tetragonal intermetallic Nb2CuSn [P4/mmm, No. 123] by r²SCAN => shortest Cu–Sn distance 2.80 angstrom, shortest Nb–Nb bond length 2.80 angstrom
orthorhombic intermetallic Y4Ni3Rh [Pmm2, No. 25] by r²SCAN => shortest Ni–Ni bond length 2.45 angstrom, shortest Ni–Rh distance 2.61 angstrom, shortest Y–Ni distance 2.87 angstrom, shortest Y–Rh distance 2.87 angstrom
rhombohedral NpI2F [R3m, No. 160] by r2SCAN+rVV10 => shortest Np–F distance 2.44 angstrom, shortest I–F distance 3.27 angstrom, shortest Np–I distance 3.28 angstrom
Mg5PtAu4 [P4/mmm] by r²SCAN => shortest Mg–Pt distance 2.74 angstrom, shortest Mg–Au distance 2.83 angstrom
tetragonal intermetallic Mn2CoAu [P4/mmm, No. 123] by r²SCAN => shortest Mn–Co distance 2.57 angstrom, shortest Mn–Au distance 2.73 angstrom
La2UN4 [Pbam] by r²SCAN => shortest U–N distance 2.06 angstrom, shortest La–N distance 2.49 angstrom
Rb4La3BiS8 [R-3m] by r2SCAN+rVV10 => shortest Bi–S distance 2.87 angstrom, shortest La–S distance 2.90 angstrom, shortest Rb–S distance 3.34 angstrom
tetragonal SrRuPdGe2 (strontium ruthenium palladium germanide) [I-4m2, No. 119] by r²SCAN => shortest Pd–Ge distance 2.47 angstrom, shortest Ru–Ge distance 2.47 angstrom, shortest Sr–Ge distance 3.31 angstrom
orthorhombic NiAsSe [Pca21, No. 29] by r²SCAN => shortest Ni–As distance 2.40 angstrom, shortest Ni–Se distance 2.45 angstrom
rhombohedral KNiPO4 (potassium nickel phosphate) [R-3, No. 148] by r2SCAN+U => shortest P–O distance 1.52 angstrom, shortest Ni–O distance 2.06 angstrom, shortest K–O distance 2.68 angstrom
tetragonal intermetallic NaHg6Tl [P4/mmm, No. 123] by r²SCAN => shortest Na–Hg distance 3.23 angstrom, shortest Hg–Hg bond length 3.26 angstrom, shortest Hg–Tl distance 3.37 angstrom
monoclinic Rb6AgCl5 (rubidium silver chloride) [C2/m, No. 12] by r2SCAN+rVV10 => shortest Rb–Cl distance 3.20 angstrom, shortest Rb–Ag distance 3.44 angstrom
LaRh4B [P6/mmm] by r²SCAN => shortest Rh–B distance 2.17 angstrom, shortest Rh–Rh bond length 2.70 angstrom, shortest La–Rh distance 3.09 angstrom
monoclinic intermetallic Pd2Ag2Bi [C2/m, No. 12] by r²SCAN => shortest Ag–Ag bond length 2.76 angstrom, shortest Pd–Ag distance 2.84 angstrom, shortest Pd–Bi distance 2.86 angstrom
rhombohedral Sr3LaY3Te8 (strontium lanthanum yttrium telluride) [R-3m, No. 166] by r2SCAN+rVV10 => shortest Y–Te distance 3.09 angstrom, shortest La–Te distance 3.24 angstrom, shortest Sr–Te distance 3.27 angstrom
monoclinic intermetallic VNi5 [C2/m, No. 12] by r²SCAN => shortest Ni–Ni bond length 2.45 angstrom, shortest V–Ni distance 2.45 angstrom
Ca2YW2O8(AsO4) [I41/a] by r²SCAN => shortest As–O distance 1.71 angstrom, shortest W–O distance 1.77 angstrom, shortest Y–O distance 2.31 angstrom, shortest Ca–O distance 2.33 angstrom
trigonal Tl2NiPt3Se6 (thallium nickel platinum selenide) [P-3m1, No. 164] by r²SCAN => shortest Ni–Se distance 2.42 angstrom, shortest Pt–Se distance 2.47 angstrom, shortest Tl–Pt distance 2.99 angstrom
Mo3S3I [R-3] by r²SCAN => shortest Mo–S distance 2.42 angstrom, shortest Mo–I distance 2.80 angstrom
orthorhombic intermetallic V5Ru6Rh [Immm, No. 71] by r²SCAN => shortest V–Ru distance 2.48 angstrom, shortest V–Rh distance 2.67 angstrom
orthorhombic Tl5SbS4Cl2 [Amm2, No. 38] by r2SCAN+rVV10 => shortest Sb–S distance 2.34 angstrom, shortest Tl–S distance 2.96 angstrom, shortest Tl–Cl distance 3.01 angstrom
tetragonal LiEuPS4 [I41/acd, No. 142] by r²SCAN => shortest P–S distance 2.05 angstrom, shortest Li–S distance 2.41 angstrom, shortest Eu–S distance 3.04 angstrom
orthorhombic Nb3ZnC (niobium zinc carbide) [Cmcm, No. 63] by r²SCAN => shortest Nb–C distance 2.19 angstrom, shortest Nb–Zn distance 2.66 angstrom
monoclinic Sc2Nb4Sn3C3 (scandium niobium tin carbide) [C2/c, No. 15] by r²SCAN => shortest Nb–C distance 2.18 angstrom, shortest Sc–C distance 2.29 angstrom, shortest Sc–Sn distance 2.99 angstrom
triclinic VS4At [P-1, No. 2] by r2SCAN+rVV10 => shortest S–S bond length 2.04 angstrom, shortest V–S distance 2.40 angstrom, shortest At–At bond length 3.14 angstrom
K4VBr6 [R-3c] by r2SCAN+U+rVV10 => shortest V–Br distance 2.68 angstrom, shortest K–Br distance 3.18 angstrom
rhombohedral FrTlCl3 (francium thallium chloride) [R-3, No. 148] by r2SCAN+rVV10 => shortest Tl–Cl distance 2.60 angstrom, shortest Fr–Cl distance 3.75 angstrom
monoclinic C12H16N2O4 [P21/c, No. 14] by r2SCAN+rVV10 => shortest H–O distance 0.98 angstrom, shortest H–N distance 1.02 angstrom, shortest C–H distance 1.08 angstrom, shortest C–O distance 1.25 angstrom, shortest C–C bond length 1.39 angstrom
Zr3Zn2Al3 [Cmcm] by r²SCAN => shortest Zn–Al distance 2.46 angstrom, shortest Zr–Al distance 2.85 angstrom
orthorhombic FrCdCmSe3 [Cmcm, No. 63] by r2SCAN+rVV10 => shortest Cd–Se distance 2.60 angstrom, Cm–Se nearest-neighbor distance 2.95 angstrom, shortest Fr–Se distance 3.67 angstrom
Ba2Cu2PuS5 [C2/m] by r²SCAN => shortest Cu–S distance 2.31 angstrom, shortest Pu–S distance 2.68 angstrom, shortest Ba–S distance 3.09 angstrom
orthorhombic Rb3Rh2O4 (rubidium rhodium oxide) [Cmcm, No. 63] by r²SCAN => shortest Rh–O distance 1.97 angstrom, shortest Rb–O distance 2.75 angstrom